Calculated properties

Q: What does PBEsol give for rhombohedral ordered In0.5Al0.5N (R3m, No. 160) (at a pressure of 1.5 GPa) (remark: without LO-TO splitting)?
A: The highest-frequency Γ mode without LO–TO splitting is 726 cm⁻¹.